Simulation summary

When Au3Cu3Sn2 (space group Amm2, #38) (-4.5% axial strain along [010] at fixed cross-section) is calculated with PET-OMat-S (machine-learned potential), the strain energy Es is 11.82 meV atom⁻¹ and the longitudinal stress in uniaxial tension (+) or compression (−) is -5.072 GPa.
When ordered Cd0.5Hg0.5Te (space group P-4m2, #115) (under uniaxial strain of +1% in the [100] direction) is calculated with Stillinger-Weber (force field), the strain energy Es is 0.496 meV atom⁻¹ and the longitudinal stress in uniaxial tension (+) or compression (−) is 0.484 GPa.
We ran revPBE+D3(BJ) on CdI2-type SnSe2 (under uniaxial strain of -3% in the [1-100] direction) and found that its strain energy Es is 6.800 meV atom⁻¹ and its longitudinal stress in uniaxial tension (+) or compression (−) is -2.937 GPa.
We ran PET-OMAD-S (machine-learned potential) on Mg4SnGeSi2N8 (space group P1) (+2.25% uniaxial strain along [100]) and found that its strain energy Es is 3.789 meV atom⁻¹ and its longitudinal stress in uniaxial tension (+) or compression (−) is 4.733 GPa.
We ran PET-OMat-S (machine-learned potential) on CoZnO2 (space group P3m1) (-1.2% biaxial strain in the (0001) plane) and found that its strain energy Es is 2.451 meV atom⁻¹ and its average of the two in-plane principal stresses (tension taken as positive) is -2.517 GPa.
We ran LDA on zinc-blende HgSe (space group F-43m) (+0.75% biaxial strain in the (001) plane) and found that its strain energy Es is 0.308 meV atom⁻¹ and its average of the two in-plane principal stresses (tension taken as positive) is 0.261 GPa.
We ran PET-OMAD-S (machine-learned potential) on HfW2TiO8 (space group Cmm2, #35) (ε_biax = -0.75% in the (001) plane) and found that its strain energy Es is 1.170 meV atom⁻¹ and its average of the two in-plane principal stresses (tension taken as positive) is -2.237 GPa.
When HfMoO5 (space group Pm) (+3% uniaxial strain along [100], other dimensions held) is calculated with PET-OMAD-S+D3(BJ) (machine-learned potential), the strain energy Es is 7.857 meV atom⁻¹ and the longitudinal stress in uniaxial tension (+) or compression (−) is 5.924 GPa.